Simulation summary

LaSb2O4Br (P4/mmm) by LDA -> θD from the mean sound velocity 335.4 K
Cu2HgSiSeTe3 (#8) by PBEsol -> θD from the mean sound velocity 212.9 K
WCu2In (#123) by HSE06 -> θD from the mean sound velocity 317.8 K
In2Al3P4As (Imm2) by PET-OMat-S+D3(BJ) (machine-learned potential) -> θD from the mean sound velocity 376.4 K
Ga3BP3Sb (#156) by PBEsol -> θD from the mean sound velocity 330.4 K
La3As2S (#71) by HSE06 -> θD from the mean sound velocity 303.7 K
CdV2O6 (#38) by PBEsol -> θD from the mean sound velocity 236.6 K
CaIn2O4 (#63) by PBEsol -> θD from the mean sound velocity 462.4 K
MgTaN2 (#166) by PBEsol -> θD from the mean sound velocity 625.3 K
NaLiZnGeSe4 (Pc) by PBEsol -> θD from the mean sound velocity 186.6 K
Cu2InAlTe4 (#121) by PBEsol -> θD from the mean sound velocity 219.2 K
Sc2ZnGa (#123) by SG4 -> θD from the mean sound velocity 387.8 K